Simulation summary

## a bilayer of GaSe-type Ga2SSe (S-Ga-Ga-Se from the bottom) on GaSe-type Ga2SSe (Se-Ga-Ga-S from the bottom) in AbbA BccB stacking, sites lettered from the bottom, anions in capitals
optB86b-vdW results
remark: not checked against measurements; sensitive to the choice of valence shells
d_int (distance between the layers' facing atomic planes): 3.090 angstrom

## niobium subnitride (space group P-31m), vacancy-mediated platinum diffusion, Nb-site substitutional–vacancy pair, vacancy also on the Nb site
optB86b-vdW on r2SCAN geometries results
remark: not checked against measurements; activation energies built on it missed their lab check
barrier to migration parallel to the (001) plane: 3.02 eV
Em (3D), upper bound: 3.08 eV
highest saddle-point energy for solute jumps, relative to the most stable solute–vacancy pair: 0.89 eV

## hydroxylated α-Al2O3(1-102), with 4.1 terminal OH and 4.1 bridging OH per nm², C atom (bonded to 2 O and C, and to O of the surface) of intact adsorbed acetic acid, coverage 0.82 per nm²
PBEsol ΔSCF on r2SCAN+rVV10 geometries results
remark: a bond of the surface opens
C 1s core-level binding energy (CLBE, from the surface's pre-adsorption vacuum level, aligned to one measured peak): 294.45 eV

## Cl/Si(100)-(2×1) (1 ML, one Cl per dimer atom), Cl atom (in AlCl2; bonded to Al; one of 2 alike) of reacted AlMeCl2 (split into AlCl3 (with Cl from the slab, with no bond to the surface) and CH3 (on Si)), adsorbed at an areal density of 0.85/nm²
r2SCAN on r2SCAN+rVV10 geometries results
remark: other products may be lower
ground-state QTAIM charge of Cl: -0.79 e
q_Bader(Cl) with the core hole (hole charge included): 0.04 e
Bader electrons gained by the adsorbate upon core-hole creation (overestimates the charge transfer): 0.17

## solid Fe(C14H14O) (C14H14O has SMILES CC(CC([O-])=C1C=CC=C1)c1cc[cH-]c1), molecular crystal, P212121, Z = 4 (primitive cell)
rev-vdW-DF2 results
remark: this method missed its lab check on differences between like compounds; this functional's sublimation energies depend on the pseudopotentials
magnitude of the static lattice energy (vibrations neglected): 114.2 kJ mol⁻¹
enthalpy change on sublimation at 298 K: 108.3 kJ mol⁻¹
energy cost of breaking up the lattice into free molecules without geometry relaxation: 116.6 kJ mol⁻¹
energy of the gas-phase optimised molecule relative to the isolated molecule in its crystal conformation: -2.4 kJ mol⁻¹

## protonolysis of SiH2(N(CH3)2)(NH2) by NH3 in the gas phase, yielding SiH(N(CH3)2)(NH2)2 and H2
PW6B95-D3(BJ)//ωB97X-D3(BJ) results
remark: the same calculation in ωB97M-V missed its lab check on activation energies
Δ‡H at 298 K (singlet PES, referenced to separated reactants): 128.2 kJ mol⁻¹

## Ru(0001), with a quarter layer of O in hcp hollows (2×2), band of the antisymmetric Ru-C stretch of CH bonded to two C and Ru (the lower in wavenumber of 2 such; 3 modes per cell) at the reacting site after the step RuCp2 → C10H9Ru* + H* (RuCp2 dissociates at a C-H bond of a ring), 1.0 nm² cell
rev-vdW-DF2 results
remark: not checked against measurements; the product may have lower forms
per-cell infrared absorption intensity for light polarized normal to the surface: 3.0 km/mol

## hydroxylated (001) surface of anatase TiO2 with 4.7 terminal OH groups per nm², C atom (in C4H8O; bonded to H, O and C, and to O of the surface) of reacted butanal (turned into C4H9O2 (with OH from the slab, on Ti)), adsorbed at an areal density of 0.78/nm²
HSE06 ΔSCF on r2SCAN+rVV10 geometries results
remark: the real surface's full reconstruction is left out; other products may be lower
C 1s core-level binding energy (CLBE, from the surface's pre-adsorption vacuum level, aligned to one measured peak): 293.37 eV

## amorphous Ga-Zn oxide (Ga:Zn = 1:2), O atom (bonded to 1 Ga and 3 Zn; 3.28 Å from the defect) at an O vacancy (charge +2; the missing O was bonded to 1 Ga and 3 Zn; nearest metals Ga at 2.1 Å, Zn at 2.3 Å, Zn at 2.4 Å, Zn at 2.5 Å and Zn at 3.2 Å)
DFT (r2SCAN) results
remark: such values missed their lab check; a learned potential made the glass
¹⁷O quadrupolar coupling constant C_Q: -3.68 MHz
quadrupole asymmetry parameter η: 0.15

## amorphous In2O3, O atom (bonded to 4 In; 2.49 Å from the defect) at an O vacancy (charge +2; the missing O was bonded to 3 In; nearest metals In at 2.2 Å, In at 2.4 Å, In at 2.6 Å, In at 3.0 Å and In at 3.4 Å)
LAK on r2SCAN geometries results
remark: such values missed their lab check; a learned potential made the glass
¹⁷O quadrupolar coupling constant C_Q: 2.11 MHz

## a single Mg adatom on Pt(100)
RPBE results
remark: the same calculation in r2SCAN+rVV10 missed its lab check on metal adatoms
Ead, free-atom reference (negative for exothermic adsorption): -3.250 eV

## alpha-gallium sesquioxide, nitrogen incorporated on the oxygen sublattice, charge state +5, N relaxed off-center, resembling an interstitial–vacancy pair
DFT-PBEsol results
remark: its small supercell probably lowers the symmetry
minimum principal value of the onsite force-constant tensor Φii of the nitrogen atom: 5.1 eV/Å²
N self-force constant in the principal direction of intermediate stiffness: 47.3 eV/Å²
N self-force constant along the stiffest principal axis: 50.0 eV/Å²